Simulation summary

WC on 2.6 nm HfO2 and 0.5 nm SiO2, oxygen plane with 2 C
functional: VASP (PBE)
threshold voltage: 0.306 V
log10 of the gate leakage current density: -6.42 A/cm²
channel carrier density n<sub>s</sub>: 6.09 10¹²/cm²
effective metal work function: 4.51 eV

TiC-gated HfO<sub>2</sub>/SiO<sub>2</sub> bilayer (1.8 nm/0.4 nm) containing 1 cap-plane Al, 2 oxygen-plane N and 4 contact-plane Al atoms
functional: VASP (PBE)
threshold voltage: 0.107 V
channel carrier density n<sub>s</sub>: 12.5 10¹²/cm²
effective metal work function: 4.30 eV

NbN electrode on a bilayer dielectric of 1.4-nm-thick HfO<sub>2</sub> and 0.8-nm-thick SiO<sub>2</sub> with 1 carbon and 2 nitrogen atoms in the oxygen plane, 3 hafnium and 1 yttrium in the contact plane and 4 carbon in the second plane
functional: our DFT code (r2SCAN)
threshold voltage: -0.370 V
effective metal work function: 3.83 eV

TiN/HfO<sub>2</sub> (1.2 nm)/SiO<sub>2</sub> (0.5 nm) with 3 C in the oxygen plane and 4 Ta in the contact plane
functional: our DFT code (LDA)
threshold voltage: 0.405 V
channel carrier density n<sub>s</sub>: 6.03 10¹²/cm²
effective metal work function: 4.59 eV
interfacial work of separation: 8.85 J m⁻²

TaC/HfO<sub>2</sub>(2.5 nm)/SiO<sub>2</sub>(0.5 nm) MOS structure whose oxygen plane contains 3 N
functional: VASP (PBE)
threshold voltage: 0.114 V
log10 of the gate leakage current density: -5.00 A/cm²
effective metal work function: 4.32 eV

HfN/HfO<sub>2</sub>(2.1 nm)/SiO<sub>2</sub>(0.5 nm) MOS structure whose oxygen plane contains 3 C
functional: our DFT code (LDA)
threshold voltage: 0.292 V
log10 of the gate leakage current density: -4.03 A/cm²
channel carrier density n<sub>s</sub>: 7.01 10¹²/cm²
effective metal work function: 4.49 eV
interfacial work of separation: 9.59 J m⁻²